Compound & Symmetry & System & Theory & Remark & Energy relative to the ferromagnetic start [meV per Mn atom] \\
\hline
Bi1 Mn2 O6 Sb1 & #146 & without spin polarization & PBE+U & doubtful: it includes the strain energy of another functional's geometry & 3697 \\